r2SCAN+rVV10 run on Y5BS4 (space group I4/m) finished: magnetic moment = 0.0 Bohr magnetons per atom
PBEsol run on HfNi4Pd (space group F-43m) finished: magnetic moment = 0.0 Bohr magnetons per atom
r2SCANh run on Ba8Sr8HfTi15O48 (space group I4mm) finished: magnetic moment = 0.0 Bohr magnetons per atom
HSE06 run on AlZnAsS (space group Pca2_1) finished: magnetic moment = 0.0 Bohr magnetons per atom
r2SCANh run on Cu16Al16TeSe16S15 (space group C2) finished: magnetic moment = 0.0 Bohr magnetons per atom
r2SCAN+rVV10 run on Ga15AgSe40 (space group P1) finished: magnetic moment = 0.0 Bohr magnetons per atom
HSE06 run on ZnSiN2 (space group Pmc21) finished: magnetic moment = 0.0 Bohr magnetons per atom
HSE06+D3 run on CaPb15O16 (space group Cm) finished: magnetic moment = 0.0 Bohr magnetons per atom
r2SCAN+rVV10 run on Y3H2 (space group P6_3/mmc) finished: magnetic moment = 0.0 Bohr magnetons per atom
r2SCAN+rVV10 run on V5Se2 (space group I4/mmm) finished: magnetic moment = 0.0 Bohr magnetons per atom
r²SCAN run on AlRhSi (space group P2_1/m) finished: magnetic moment = 0.0 Bohr magnetons per atom
HSE06 run on Cd2OTe (space group I-42d) finished: magnetic moment = 0.0 Bohr magnetons per atom
r²SCAN run on In3AgSc4 (space group P4/mmm) (remark: the magnetic order is undecided) finished: magnetic moment = 0.0 Bohr magnetons per atom
r2SCAN+D4 run on Ho2SiBr2 (space group R-3m) (remark: 4f moments left out) finished: magnetic moment = 0.0 Bohr magnetons per atom
r²SCAN run on Ti15TcN8 (space group Imm2) finished: magnetic moment = 0.0 Bohr magnetons per atom
HSE06+D3 run on zinc tin nitride (space group P3m1) finished: magnetic moment = 0.0 Bohr magnetons per atom
PBE0 run on VHf8Zn7F48 (space group R-3) (remark: the magnetic order is undecided) finished: magnetic moment = 0.0 Bohr magnetons per atom
LDA run on Ti10Ge3As3 (space group P-62m) finished: magnetic moment = 0.0 Bohr magnetons per atom
r²SCAN run on InAgSiSe4 (space group I-4) finished: magnetic moment = 0.0 Bohr magnetons per atom
r2SCAN+rVV10 run on CaRbAs (space group P4/nmm) finished: magnetic moment = 0.0 Bohr magnetons per atom
r²SCAN run on AlFe14V (space group Cmmm) finished: magnetic moment = 2.1 Bohr magnetons per atom
HSEsol run on ordered Cu2MgGeTe3.75Se0.25 (space group Cm) finished: magnetic moment = 0.0 Bohr magnetons per atom
r²SCAN run on NbMo (space group Cmmm) finished: magnetic moment = 0.0 Bohr magnetons per atom
r2SCAN+rVV10 run on HgTeSe2 (space group P2_1/c) finished: magnetic moment = 0.0 Bohr magnetons per atom